First-principles data

- Ti2CoNiGe2 [Pmc21]: HSE06 calculated Eg 0.00 eV
- KAuSe [Cmcm]: HSE06 calculated Eg 2.79 eV
- InSe2 [P-3m1]: rev-vdW-DF2 calculated Eg 0.00 eV
- TiMoGe [Pnma], at 5 GPa: LAK calculated Eg 0.00 eV
- ordered Sn0.5Si2.5N4 [Pm], +2.25% shear strain between [010] and [001]: PBEsol calculated Eg 2.95 eV
- InNaGeS4 [I-4]: HSE06 calculated Eg 3.69 eV
- BaKP [F-43m], +2.4% biaxial strain in the (110) plane, other dimensions held: r2SCAN calculated Eg 1.36 eV
- Al2NbZr3C2 [P3m1], -1% biaxial strain in the (0001) plane: HSE06 calculated Eg 0.00 eV
- BiLaS [P4/nmm], -2.4% biaxial strain in the (001) plane: PBEsol calculated Eg 0.00 eV
- InNiSr [Pnma], on the lattice of SrPtIn: HSE06 calculated Eg 0.00 eV
- Hf2TeSe6 [P-31m]: r2SCAN+D3(BJ) calculated Eg 1.61 eV
- NiRu2Mo3 [P-6m2]: vdW-DF-cx calculated Eg 0.00 eV
- WNi4 [I4/m], -1.2% uniaxial strain along [110]: PBEsol calculated Eg 0.00 eV
- In2GaAs3 [C2/m], +1% biaxial strain in the (001) plane: r2SCAN calculated Eg 0.00 eV
- MnPdP [P-62m], spins 120° order: HSE12s calculated Eg 0.00 eV
- CuCsSe [P63/mmc]: QSGW (remark: doubtful) calculated Eg 2.12 eV
- L12 FePt3 [Pm-3m], at 10 GPa: rSCAN (remark: not the ground state) calculated Eg 0.00 eV
- K6H4ClF [C2/m]: DSH calculated Eg 6.72 eV
- Ni2PtGe4 [R-3m]: PBEsol calculated Eg 0.00 eV
- Co2VY2 [Immm], on the lattice of Y2TaCo2: vdW-DF-cx calculated Eg 0.00 eV
- diamond-cubic Ge [Fd-3m]: PBEsol+SOC calculated Eg 0.00 eV
- TiCaK2Se4 [P-1], P-1 order: HSE06 calculated Eg 1.85 eV
- Y2Se3 [P-3m1], +2.25% shear strain between [1-100] and [0001]: HSE06 calculated Eg 1.80 eV
- CoTa [Cmcm]: HSE06 calculated Eg 0.00 eV